Calculated properties

1. hexagonal SiC (P63mc, No. 186), Na_i at a pure-edge threading dislocation with b = 1/3⟨11-20⟩, 4H polytype, Burgers vector 1/3⟨11-20⟩, line along [0001], glide plane (1-100), lowest core structure found, one defect per 10.1 Å of line: DFT-r2SCAN (remark: this method missed its lab check in Si; the clean core has a lower form, which was corrected for; may not be converged with the cell's size; a better reconstructed core would probably bind less) binding energy to the dislocation (positive = attractive) for a mid-gap Fermi level, charge state -1 at the core and +1 in the bulk 6.05 eV, defect–dislocation binding energy for q = +1, positive for attraction 5.35 eV
2. cubic Ta (Im-3m, No. 229), Ta-site Cr impurity at the screw dislocation (b = 1/2⟨111⟩), Burgers vector 1/2⟨111⟩, line along ⟨111⟩, one defect per 8.5 Å of line: DFT-PBEsol (remark: the same calculation in r2SCAN missed its lab check) E_b to the dislocation, positive if attractive 0.04 eV
3. GaAs (F-43m), As on Ga's site at the Ga core of the perfect 60° dislocation, Burgers vector 1/2⟨110⟩, line along ⟨110⟩, glide plane (111), core structure: glide set, with a 5/7 ring and a single period, one defect per 16.0 Å of line: HSE06 on r2SCAN geometries (remark: the same calculation in r2SCAN missed its lab check in Si) dislocation binding energy for a Fermi level 0.17 eV above the valence band maximum, positive if attractive 1.55 eV, dislocation binding energy for a Fermi level 1.08 eV above the valence band maximum, positive if attractive 2.56 eV
4. Si (Fd-3m), interstitial Ni at the 90° Shockley partial, Burgers vector 1/6⟨112⟩, line along ⟨110⟩, glide plane (111), core structure: glide set, with the single-period reconstruction, one defect per 15.4 Å of line: dielectric-dependent r2SCAN hybrid on r2SCAN geometries (remark: the same calculation in r2SCAN missed its lab check; the clean core has a lower form, which was corrected for) defect–dislocation binding energy for q = 0, positive for attraction 0.66 eV
5. cubic InP (indium phosphide) (F-43m, No. 216), substitutional Be on the In site at the In core of the undissociated 60° dislocation, Burgers vector 1/2⟨110⟩, line along ⟨110⟩, glide plane (111), core structure: glide set, with a 5/7 ring and a single period, one defect per 16.7 Å of line: DFT-r2SCAN (remark: this method missed its lab check in Si; includes the potential of a charged line, which depends on the cell) dislocation binding energy for a Fermi level 0.22 eV above the valence band maximum, positive if attractive 0.61 eV, dislocation binding energy for a Fermi level 0.89 eV above the valence band maximum, positive if attractive 0.50 eV